First-principles data

When substitutional Cl on the O site (next to 2 Fe and 1 Nb) in orthorhombic iron orthoniobate (space group Cmmm) (+2% biaxial strain in the (001) plane ({001} in the parent tetragonal cell), 1/16 doping) is calculated with GGA-PBEsol (remark: not the ground state), the total magnetic moment per cell is 19 Bohr magnetons and the largest atomic spin magnetic moment is 3.573 Bohr magnetons.